According to optB88-vdW//rev-vdW-DF2, Ni(CH2CHCH)Cp adsorbed on Al-terminated NiAl(100) (remark: the same calculation in rev-vdW-DF2 missed its lab check) has a formation energy relative to Ni(s), CH₄(g) and H₂(g) of 6.14 eV. According to optB88-vdW//rev-vdW-DF2, cyclo[CH(SiCl)CHCHCHCH] adsorbed on Sc/Si-terminated ScSi(010) (axes c < a < b) (remark: the same calculation in rev-vdW-DF2 missed its lab check; some starts fell apart, so it may be short-lived) has a formation energy relative to HCl(g), SiH₄(g), CH₄(g) and H₂(g) of 3.97 eV. According to RPBE//rev-vdW-DF2, adsorbed HCOO on Ir(111) with preadsorbed PF₃ at 2.9 per nm² (1.03 nm² cell) (remark: the same calculation in rev-vdW-DF2 missed its lab check on clean surfaces) has a ΔE_form with H₂O, CH₄ and H₂ gases as the energy reference of 2.19 eV and a coverage-induced change in adsorption energy from the clean surface (positive if weaker) of 0.16 eV. At the optB88-vdW//rev-vdW-DF2 level, CH₃CH₂C surface species on a Ni₂Al₃(101̄1) slab with aluminum termination (remark: the same calculation in rev-vdW-DF2 missed its lab check) shows a formation energy relative to CH₄(g) and H₂(g) of 1.39 eV. At the HISS level, O interstitial in low-density amorphous InGaZnO₄ (4.75 g/cm³) (at a site where it rests at charge 0 as a peroxide ion, with O bonded to Ga at 1.90 Å, In at 2.28 Å, and O bonded to Zn at 2.15 Å, In at 2.25 Å, In at 2.26 Å, Fermi level at the conduction band minimum, against ½O2) (remark: a learned potential made the glass; not checked against measurements, and a related check on crystals missed; a single hole may be bound too weakly; one site in one model; includes a lasting rearrangement of the glass; a lower form of another sort isn't counted) shows an E^f (q = -1) of -0.09 eV. At the HISS level, O_i near the a-HfO₂/a-SiO₂ interface (5.3 Å into the amorphous HfO2 from interface 1, bonded to 2 O at charge +2, bonded to 3 Hf at charge -2, Fermi level at the VBM of amorphous HfO2, against O2 molecules) (remark: one site in one model; the defect moves or rebonds away from this site; not checked against measurements) shows a defect formation energy E_f for q = -2 of 5.71 eV. According to HSE06 hybrid DFT, oxygen occupying an arsenic lattice site near the interface of Al₂O₃ on As-terminated In₀.₅Ga₀.₅As(001) (7.3 Å into the In0.5Ga0.5As from interface 1, the upper As-terminated (001) face of In0.5Ga0.5As against Al2O3, at a site bonded to 2 Ga + 2 In, Fermi level at the VBM of In0.5Ga0.5As, against O2 molecules and grey As) (remark: one site in one model; not checked against measurements) has a defect formation energy E_f for q = +1 of -0.90 eV, a defect formation energy E_f for q = 0 of -0.06 eV and a defect formation energy E_f for q = -1 of 0.32 eV. At the optB88-vdW//rev-vdW-DF2 level, CH₃N(CH₃)CH₂C(CH₂)O on a NiSi(010) surface terminated by both Ni and Si atoms (indexed with b < a < c) (remark: the same calculation in rev-vdW-DF2 missed its lab check) shows a formation energy relative to CH₄(g), H₂O(g), NH₃(g) and H₂(g) of 3.34 eV. At the optB88-vdW//rev-vdW-DF2 level, SiHCl₂/Si-terminated CoSi₂(111) with an Cl precoverage of 9.0 nm⁻² (1.12 nm² cell) (remark: the same calculation in rev-vdW-DF2 missed its lab check on clean surfaces; may include a further rebuilding of the surface) shows a ΔE_form with HCl, SiH₄ and H₂ gases as the energy reference of -0.75 eV and a coverage-induced change in adsorption energy from the clean surface (positive if weaker) of 1.90 eV. At the HSE06 hybrid DFT level, interstitial O in amorphous In-Ga oxide (In:Ga = 1:5) (mean over 3 sites with 1 In + 3 Ga around the defect's anion, Fermi level at the conduction band minimum, against ½O2) (remark: a learned potential made the glass; not checked against measurements, and a related check on crystals missed) shows an E^f (q = -2) of -1.69 eV. According to RPBE//rev-vdW-DF2, RuCl₂ adsorbed on the Al/Ru-terminated RuAl(110) surface (remark: the same calculation in rev-vdW-DF2 missed its lab check) has a formation energy relative to Ru(s), HCl(g) and H₂(g) of -0.61 eV. At the r2SCAN+rVV10//rev-vdW-DF2 level, adsorbed CHOH on Rh(211) with preadsorbed CH₂CHCH₂ at 2.8 per nm² (1.07 nm² cell) (remark: the same calculation in rev-vdW-DF2 missed its lab check on clean surfaces; the slab's lower magnetic state isn't used) shows a ΔE_form with CH₄, H₂O and H₂ gases as the energy reference of 1.22 eV. At the HISS level, phosphorus occupying an indium lattice site near the interface of Al₂O₃ on In-terminated InP(001) (0.4 Å into the InP from interface 1, the upper cation-terminated (001) face of InP against Al2O3, at a site bonded to 3 O + 2 P, Fermi level at the VBM of InP, against black P and tetragonal In) (remark: one site in one model; a charge may be bound only by the small cell; a hybrid's energy for a metal is a doubtful reference; not checked against measurements) shows a defect formation energy E_f for q = 0 of 1.99 eV. At the HISS level, carbon substituted for silicon near the interface of SiO₂ with the (11̄00) face of 4H-SiC (0.3 Å into the 4H-SiC from interface 2, at a site bonded to 3 C + 1 O, Fermi level at the VBM of 4H-SiC, against graphite and Si) (remark: one site in one model; includes a wider rearrangement of the stack; not checked against measurements) shows a defect formation energy E_f for q = +2 of 3.83 eV. At the r2SCAN meta-GGA level, interstitial O near the interface of amorphous HfO2 on amorphous Al2O3 (0.9 Å into the amorphous Al2O3 from interface 2, bonded to 2 O at charge +2, bonded to 2 Al + 2 Hf at charge -2, Fermi level at the VBM of amorphous HfO2, against O2 molecules) (remark: one site in one model; includes a wider rearrangement of the stack; the defect moves or rebonds away from this site; not converged with the cell's size; not checked against measurements) shows a defect formation energy E_f for q = -1 of 1.90 eV. According to HISS, Zn_Al near the a-Al₂O₃/a-In₃GaZn₂O₈ interface (1.3 Å into the amorphous Al2O3 from interface 1, at a site bonded to 4 O, Fermi level at the VBM of amorphous In3GaZn2O8, against hcp Zn and fcc Al) (remark: one site in one model; includes a wider rearrangement of the stack; a hybrid's energy for a metal is a doubtful reference; not checked against measurements) has a defect formation energy E_f for q = +1 of 4.39 eV. At the rev-vdW-DF2 level, Al(C2H5) adsorbed on Al/Cu-terminated θ-CuAl2(101) (remark: this method missed its lab check) shows a formation energy relative to Al(s), CH₄(g) and H₂(g) of 0.90 eV. According to optB88-vdW//rev-vdW-DF2, ZrHI₃ at Al-terminated ZrAl₃(110) (D0₂₃ phase) (remark: the same calculation in rev-vdW-DF2 missed its lab check) has a formation energy relative to Zr(s), HI(g) and H₂(g) of -6.71 eV. According to r2SCAN meta-GGA, O_i near the a-ZrO₂/a-Al₂O₃ interface (2.6 Å into the amorphous Al2O3 from interface 2, bonded to 2 Al + 1 O at charge +2, bonded to 3 Al at charge -2, Fermi level at the VBM of amorphous ZrO2, against O2 molecules) (remark: one site in one model; the defect moves or rebonds away from this site; not converged with the cell's size; its depth differs with its charge; not checked against measurements) has a defect formation energy E_f for q = -2 of 3.34 eV. At the HSE06 hybrid DFT level, V_O near the a-Y₂O₃/a-SiO₂ interface (4.3 Å into the amorphous Y2O3 from interface 1, at a site bonded to 3 Y, Fermi level at the VBM of amorphous Y2O3, against O2 molecules) (remark: one site in one model; a lower structure may be missing; not checked against measurements) shows a defect formation energy E_f for q = +2 of -1.67 eV. At the HSE06 (relaxed in HSE06) level, oxygen interstitial (O_i) in amorphous Ga-Zn oxide with Ga:Zn = 2:1 (at a site where it rests at charge 0 as a peroxide ion, with O bonded to Ga at 1.95 Å, Zn at 2.03 Å, Ga at 2.03 Å, and O bonded to Ga at 1.99 Å, Zn at 2.22 Å, Fermi level at the conduction band minimum, against ½O2) (remark: a learned potential made the glass; not checked against measurements, and a related check on crystals missed; one site in one model) shows an E^f (q = 0) of 1.47 eV. At the HISS level, interstitial O near the interface of HfO2/SiO2 on Si(110) (0.9 Å into the amorphous SiO2 from interface 3, the second interface of SiO2 with HfO2, bonded to 1 Hf + 1 O + 1 Si at charge 0, bonded to 1 Hf + 1 Si at charge -2, Fermi level at the VBM of Si, against O2 molecules) (remark: one site in one model; includes a wider rearrangement of the stack; not converged with the cell's size; not checked against measurements) shows a defect formation energy E_f for q = -2 of 1.63 eV. At the RPBE//rev-vdW-DF2 level, Hf(HN(CH3)2)(N(CH3)2)2N adsorbed on Hf/N-terminated HfN(100) (remark: the same calculation in rev-vdW-DF2 missed its lab check) shows a formation energy relative to Hf(s), CH₄(g), NH₃(g) and H₂(g) of 4.31 eV. According to HSE06 hybrid DFT, C_i near the a-Al₂O₃/a-InGaZn₄O₇ interface (2.0 Å into the amorphous Al2O3 from interface 2, bonded to 1 Al + 2 O at charge +2, bonded to 2 Al + 1 O at charge 0, Fermi level at the VBM of amorphous InGaZn4O7, against graphite) (remark: one site in one model; includes a wider rearrangement of the stack; not converged with the cell's size; not checked against measurements) has a defect formation energy E_f for q = +2 of -1.34 eV. According to HSE06 hybrid DFT, interstitial H near SiO₂-covered polar faces of GaN (1.6 Å into the amorphous SiO2 from interface 1, the Ga face, (0001), of GaN against SiO2, bonded to 1 O at charge +1, bonded to 1 Ga at charge -1, Fermi level at the VBM of GaN, against H2 molecules) (remark: one site in one model; the H stays a proton, with its electrons on the stack's own atoms; not checked against measurements) has a defect formation energy E_f for q = 0 of 0.52 eV. At the HSE06 hybrid DFT level, an interstitial O atom close to the interface between SiO₂ and Si(001) (model no. 2) (0.1 Å into the Si from interface 1, bonded to 2 Si at charge 0, Fermi level at the VBM of Si, against O2 molecules) (remark: one site in one model; not checked against measurements) shows a defect formation energy E_f for q = 0 of -3.81 eV. According to HSE06 hybrid DFT, a silicon monovacancy near the interface of Al₂O₃ with the (001) face of silicon (4.6 Å into the Si from interface 1, the upper (001) face of Si against Al2O3, at a site bonded to 4 Si, Fermi level at the VBM of Si, against Si) (remark: one site in one model; a nearby site is lower; a lower state of another sort isn't counted; includes a wider rearrangement of the stack; not converged with the cell's size; not checked against measurements) has a defect formation energy E_f for q = 0 of 3.24 eV and a defect formation energy E_f for q = -1 of 4.31 eV. At the rev-vdW-DF2 level, COOH adsorbed on Mo(110) precovered with 2.9 (CH3)3CN per nm² (1.75 nm² cell) (remark: this method missed its lab check on clean surfaces) shows a ΔE_form with H₂O, CH₄ and H₂ gases as the energy reference of 0.72 eV. At the RPBE//rev-vdW-DF2 level, N(CH₃)₂-precovered (3.9 nm⁻²), Si-terminated TaSi₂(101̄2) with adsorbed SiHI₂ (1.53 nm² cell) (remark: the same calculation in rev-vdW-DF2 missed its lab check on clean surfaces; the layer rearranges into a higher form than its reference, and a lower one may exist) shows a ΔE_form with HI, SiH₄ and H₂ gases as the energy reference of 0.47 eV. According to HSE06 hybrid DFT, an O vacancy near the interface of Hf0.5Zr0.5O2/SiO2 on Si(001) (4.6 Å into the amorphous Hf0.5Zr0.5O2 from interface 2, the first interface of SiO2 with Hf0.5Zr0.5O2, at a site bonded to 2 Hf + 1 Zr, Fermi level at the VBM of Si, against O2 molecules) (remark: one site in one model; not converged with the cell's size; a lower structure may be missing; not checked against measurements) has a defect formation energy E_f for q = +2 of 3.39 eV. According to HISS, interstitial H near the interface of HfO2 on Ge(001) (1.2 Å into the Ge from interface 2, the lower (001) face of Ge against HfO2, bonded to 1 O at charge +1, bonded to 1 O at charge -1, Fermi level at the VBM of Ge, against H2 molecules) (remark: one site in one model; includes a wider rearrangement of the stack; not checked against measurements) has a defect formation energy E_f for q = 0 of 0.76 eV. According to r2SCAN meta-GGA, a germanium monovacancy near the interface of Al₂O₃ with the (001) face of germanium (0.6 Å into the Ge from interface 1, the upper (001) face of Ge against Al2O3, at a site bonded to 2 Ge + 2 O, Fermi level at the VBM of Ge, against Ge) (remark: one site in one model; includes a wider rearrangement of the stack; its rebonding leaves an atom further out short of a bond; not converged with the cell's size; not checked against measurements) has a defect formation energy E_f for q = 0 of 1.85 eV.